- Rb3NaV2Cl9 (C2/m): r²SCAN+U+rVV10 shifted to the HSE06 gap n(0) 2.47, electronic dielectric constant 6.92, n(589 nm) 1.75, long-wavelength birefringence 1.950, Δn at 589 nm 0.263, photon energy at which the direct absorption coefficient reaches 1 μm⁻¹ 0.54 eV
- GaMo4Se8 (F-43m): r²SCAN shifted to the HSE06 gap n(0) 3.47, electronic dielectric constant 12.0, n(589 nm) 3.82, photon energy at which the direct absorption coefficient reaches 1 μm⁻¹ 1.13 eV, calculated E_onset − Eg 0.10 eV, photon energy at which the direct absorption coefficient reaches 10 μm⁻¹ 1.96 eV
- C22H18Cl4O4 (C2/m): r²SCAN+rVV10 shifted to the HSE06 gap n(0) 2.52, n(589 nm) 2.31, absorption coefficient at 589 nm from direct transitions 9.0 per μm, ideal solar cell efficiency η (thickness L = 0.5 μm, direct absorption) 21.0 %
- Pr2PuN4 (Pbam): r²SCAN shifted to the HSE06 gap n(0) 3.01, electronic dielectric constant 9.10, n(589 nm) 3.33, long-wavelength birefringence 0.396, Δn at 589 nm 0.418, photon energy at which the direct absorption coefficient reaches 1 μm⁻¹ 1.91 eV
- Rb2CePuSe4 (P2/m): r²SCAN+rVV10 shifted to the HSE06 gap n(0) 2.14, electronic dielectric constant 4.59, n(589 nm) 2.26, long-wavelength birefringence 0.162, Δn at 589 nm 0.245, photon energy at which the direct absorption coefficient reaches 1 μm⁻¹ 2.24 eV
- Y3CoAlS7 (P6_3): r²SCAN shifted to the HSE06 gap n(0) 2.40, n(589 nm) 2.52, long-wavelength birefringence 0.084, Δn at 589 nm 0.157, photon energy at which the direct absorption coefficient reaches 1 μm⁻¹ 2.57 eV
- MnOF2 (P-1): r²SCAN+U+rVV10 shifted to the HSE06 gap n(0) 1.43, electronic dielectric constant 2.05, n(589 nm) 1.45, long-wavelength birefringence 0.103, Δn at 589 nm 0.107, V-number 45